Calculated properties

EAM (force field) run on FeCoPtNi [Pmmm] finished: bulk modulus B0 = 185 GPa
HSE06+D3 run on sulfur dioxide (SO₂) [Aea2], P = 6 GPa finished: calculated Eg^dir = 4.731 eV, orientationally averaged effective hole mass (harmonic average) = 1.359 m_0